DFT results

decomposition of SiCl2* to SiCl* + Cl* over silicon-terminated Mo3Si(110) with preadsorbed carbon (8.9 atoms/nm²), slab cell with a surface area of 1.35 nm²
functional: harmonic transition-state theory on RPBE//rev-vdW-DF2
remark: the surface itself rearranges; the layer rearranges into a higher form than its reference, and a lower one may exist; the saddle has no imaginary mode on a rigid slab; may include a further rebuilding of the surface
lg(k_rev/s⁻¹) at 300 °C, site-normalised, unit coverages: 6.1

cleavage of SiH4* into SiH3* and H* on the (111) face of Ni/Si-terminated NiSi predosed with 1.3 iPr-amd per square nanometre, 1.54 nm² cell, iPr-amd: N,N'-diisopropylacetamidinate
functional: harmonic transition-state theory on RPBE//rev-vdW-DF2
remark: no saddle was found on the path
lg(k_rev/s⁻¹) at 300 °C, site-normalised, unit coverages: -2.4

the reaction SiH(CH3)3* → Si(CH3)3* + H* on Ni(111)
functional: harmonic transition-state theory on RPBE//rev-vdW-DF2
remark: the path may rise further; it probably has a faster way to split; only an estimate, as no saddle converged
lg(k_rev/s⁻¹) at 300 °C, site-normalised, unit coverages: 4.2
log10 of the reactive sticking coefficient at 300 °C: -9.7

the reaction WF6* + H* → WF5* + HF* on W(110)
functional: harmonic transition-state theory on RPBE//rev-vdW-DF2
remark: only an estimate, as no saddle converged; further bonds break past the saddle
lg(k_rev/s⁻¹) at 300 °C, site-normalised, unit coverages: 6.8